First-principles data

We ran DFT (PBEsol) on CuAu-ordered InGaSb₂ and found that its shear modulus (Hill average) is 24.39 GPa, its Young's modulus (Hill average) is 62.32 GPa, its elastic constant C11 is 82.56 GPa, its elastic constant C12 is 21.41 GPa, its elastic constant C13 is 35.56 GPa and its elastic constant C33 is 70.18 GPa. We ran DFT (PBEsol) on rock salt terbium monotelluride (-1% equibiaxial strain in (110)) (remark: doubtful: the cells may be in different spin or electronic states, so their differences needn't come from the stated change) and found that its strain normal to the (110) plane is 0.929 %. We ran hybrid DFT (HSE06) on Na₅CuN₂ [I4/mmm] (at 4 GPa) (remark: doubtful) and found that its calculated smallest direct gap is 0.853 eV. When CaMgSb [I4/mmm] (-1% [001] uniaxial strain) is calculated with DFT (PBEsol), the calculated band gap is 0.0 eV. When HfSiC2 [R3m] (+2.25% uniaxial strain along [0001]) is calculated with WC, the calculated band gap is 0.6 eV. When Cs₂LiRhF₆ [P3̄m1] (+2% strain along [112̄0], no Poisson relaxation) is calculated with DFT (r2SCAN), the calculated band gap is 2.8 eV. We ran r2SCAN+D3(BJ) on Hf₃S₄SeTe [P3m1] (+0.8% equibiaxial strain in (0001)) and found that its lattice constant a is 3.712 Å, its lattice constant c is 18.24 Å, its density is 6.639 g/cm³, its mean distance to the nearest neighbour is 2.605 Å, its shortest distance from Te to its first shell of neighbours is 2.858 Å and its longest distance from Te to its first shell of neighbours is 2.858 Å. When InSc3STe5 [Cm] is calculated with DFT (r2SCAN), the mean electron effective mass is 0.42 m_e. We ran DFT (r2SCAN) on Ti₃Mo₄ [I4/mmm] and found that its volume is 16 Å³/atom. We ran MACE-MPA-0 (machine-learned potential) on Ca₃ZnO [Pm3̄m] (+1% equibiaxial strain in (110)) and found that its energy relative to the unstrained cell is 1.409 meV/atom and its mean in-plane stress, positive in tension is 0.981 GPa. When WPt4Ag3 [I4/mmm] is calculated with EAM (force field) (remark: without LO-TO splitting), the highest zone-center phonon frequency is 198 cm-1. When YAsTe [Pnma] is calculated with TASK (remark: doubtful), the reflectance at 589 nm is 37.96 % and the extinction coefficient at 589 nm is 1.235. We ran hybrid DFT (HSE06) on VMo₂ [P3̄m1] and found that its calculated band gap is 0.0 eV. We ran hybrid DFT (HSE06) on Ba₃OS₂ [P3̄m1] (P3m1-type order, 17% pairs of dissimilar atoms) and found that its formation energy is -2.3 eV/atom. When COS (carbonyl sulphide) [R3m] (at 0.5 GPa) is calculated with HSEsol, the calculated smallest direct gap is 6.202 eV. Experiment gives unstrained Ta2Co (C16, I4/mcm) a band gap of 0 eV (a metal, no gap). When Ta2Co [I4/mcm] (+2% biaxial strain in the (110) plane, other dimensions held) is calculated with DFT (r2SCAN), the calculated band gap is 0.0 eV. When Fr₂Ni₂Br₃Cl₃ [R3̄m] is calculated with DFT (PBEsol), the net magnetic moment is 0.1 μB/atom. We ran DFT (PBEsol) on Hf₆CoGa₂ [P6̄2m] (at 16 GPa) (remark: doubtful: two programs disagree under PBEsol) and found that its extinction coefficient at 589 nm is 3.049 and its extinction coefficient at 193 nm is 2.403. We ran hybrid DFT (HSE06) on Zr₄Rh₄SbAs₃ [P4̄3m] and found that its calculated smallest direct gap is 1.780 eV and its hole mass (harmonic mean over directions) is 0.332 m_e. We ran MACE-MPA-0 (machine-learned potential) on Ti3Co2Ni [C2/c] (-2.25% uniaxial strain along [001]) and found that its energy relative to the unstrained cell is 3.825 meV/atom and its uniaxial stress, positive in tension is -3.994 GPa. We ran DFT (PBEsol) on TaAl₈ [I4/mmm] and found that its volume is 16 Å³/atom. When RhSbS [Pmn2₁] is calculated with BEEF-vdW, the bulk modulus is 107 GPa. When Zr₅N₄ [R3̄m] (at 10 GPa) is calculated with DFT (r2SCAN), the change in volume is -4.172 %. When ScIr2Cd [Fm-3m] is calculated with SCAN, the formation energy is -0.4 eV/atom. We ran rev-vdW-DF2 on GeH₄ (monogermane) [C2/c] (remark: doubtful) and found that its volume is 13 Å³/atom. We ran DFT (r2SCAN) on In₂AsSb [R3m] and found that its density is 5.561 g/cm³, its mean distance to the nearest neighbour is 2.709 Å, its lattice constant a is 4.481 Å, its lattice constant c is 43.93 Å and its mean distance from the In site to its 4 nearest neighbours is 2.746 Å. When SnGeSi8 [Imm2] (+1% uniaxial strain along [001]) is calculated with GFN1-xTB (tight binding), the volume is 23 Å³/atom. When SrCaCo₄C₄ [I422] is calculated with MACE-MPA-0 (machine-learned potential), the volume is 15 Å³/atom. We ran HSE03+SOC on IrGa2Al6 [P-62m] and found that its calculated band gap is 0.0 eV. When LuScTl₂Se₄ [P2/m] is calculated with WC (remark: doubtful: it includes the strain energy of another functional's geometry), the formation energy is -1.3 eV/atom. In the lab, Cu2ZnGeS4 (Pmn21) shows a band gap of 2.0 eV (orthorhombic). We ran DFT-LDA on wurtzite-stannite CZGeS [Pmn2₁] and found that its calculated band gap is 0.5 eV. We ran SCAN on KSeO₄ [P1̄] and found that its calculated smallest direct gap is 4.077 eV.